At the r²SCAN level, Sr3PtZn2 (Pnma) shows a formation energy of -0.48 eV per atom.
According to r²SCAN, Rb2MgSn (Cmcm) has a formation energy of -0.23 eV per atom.